Simulation summary

Sr2MgCu3As4 in P-4m2 / HSE / electronic density of states near the Fermi level (within about 0.4 eV): 0.106 states/eV per atom
La3YSb4 in Cmmm / N12 / electronic density of states near the Fermi level (within about 0.4 eV): 0.232 states/eV per atom
V5Cu in C2/m, iron substitutional on copper (Fe_Cu), 1 in 4 / HSE / electronic density of states near the Fermi level (within about 0.4 eV): 0.746 states/eV per atom
Ta2W2S7Te in P3m1, bismuth substitutional on sulfur (BiS) (site 5 of 7), 1 in 21 / rVV10 / electronic density of states near the Fermi level (within about 0.4 eV): 0.358 states/eV per atom
MgV2O4 in Imma, N substituting for O (next to 2 Mg and 2 V), 1 in 16 / AM05 / electronic density of states near the Fermi level (within about 0.4 eV): 0.466 states/eV per atom / spin polarization near E_F: 79.72 % / total magnetization of the cell: 14.99 Bohr magnetons / maximum spin magnetic moment on a single atom: 2.013 Bohr magnetons
NbRu2Al in Fm-3m / GGA-PBEsol / electronic density of states near the Fermi level (within about 0.4 eV): 0.128 states/eV per atom
CsRbRuCl4Br2 in I-4m2 / rMS-RPBEl / electronic density of states near the Fermi level (within about 0.4 eV): 0.370 states/eV per atom / spin polarization near E_F: -98.70 % / maximum spin magnetic moment on a single atom: 1.497 Bohr magnetons
Zr4Ta2Si5 in C2/m / GGA-PBEsol / electronic density of states near the Fermi level (within about 0.4 eV): 0.453 states/eV per atom / polycrystalline shear modulus in the Voigt-Reuss-Hill approximation: 45.03 GPa / E_VRH: 118.4 GPa / highest Γ-point phonon frequency of the simulation cell: 427.4 1/cm / Poisson's ratio (Voigt–Reuss–Hill average): 0.315 / isotropic aggregate V_P: 4.938 km/s
DyAgCu4 in F-43m / v2-sregTM (remark: doubtful: the cells may be in different spin or electronic states, so their differences needn't come from the stated change) / electronic density of states near the Fermi level (within about 0.4 eV): 1.046 states/eV per atom / spin polarization near E_F: -54.26 % / maximum spin magnetic moment on a single atom: 4.634 Bohr magnetons
Ba3TaNbTiO9 in P3m1 / HSE / electronic density of states near the Fermi level (within about 0.4 eV): 0.193 states/eV per atom
LaGa2Si2 in P-3m1, Sb substituting for Si, 1 in 18 / LDA / electronic density of states near the Fermi level (within about 0.4 eV): 0.376 states/eV per atom
HfTiInN in P-3m1, neutral hafnium-on-titanium antisite (HfTi), 32-atom cell / r²SCAN+SOC / electronic density of states near the Fermi level (within about 0.4 eV): 0.415 states/eV per atom
Ba2SrCa in Cm / MS-PBEl / electronic density of states near the Fermi level (within about 0.4 eV): 1.394 states/eV per atom
CaAg6Al6 in C2/m / mBEEF / electronic density of states near the Fermi level (within about 0.4 eV): 0.278 states/eV per atom
CoNi3GeSi3 in Pmm2, Au substituting for Ni (10-fold site), 1 in 12 / BEEF-vdW / electronic density of states near the Fermi level (within about 0.4 eV): 0.236 states/eV per atom
Au2Ag3In2 in C2/m, Cu substituting for Ag (next to 5 Ag, 4 Au and 3 In), 1 in 12 / HISS / electronic density of states near the Fermi level (within about 0.4 eV): 0.214 states/eV per atom